[DFT-PBEsol] TiSi (P6_3/mmc): bulk modulus = 115 GPa